First-principles data

EuMg$_2$Ag (space group Cmcm) by PET-OMat-S (machine-learned potential) -> Debye temperature derived from elastic moduli 209.2 K
BeCd4Se3Te2 (space group Imm2), on the lattice of BeZn4Se3Te2 by PBEsol -> computed bandgap 1.0 eV
Li$_3$CrMo$_2$O$_6$ (space group C2/m) by HSE06 (remark: not the ground state; doubtful) -> computed bandgap 1.1 eV
Cs$_2$SI$_4$ (space group I4/mmm) by r2SCAN -> heat of formation -1.1 eV atom⁻¹